Calculated properties

* alpha-quartz silica (space group P3221), phosphorus-for-oxygen substitution (P(O)), charge +1, spin 1, about C1 symmetry, nucleus: O with 2 Si at 1.60 to 1.63 Å, 3.02 Å from the atom with the most spin: DFT-HSE06 (remark: the ground state is unsure) PAW-sphere p spin population of the atom 0.028 electrons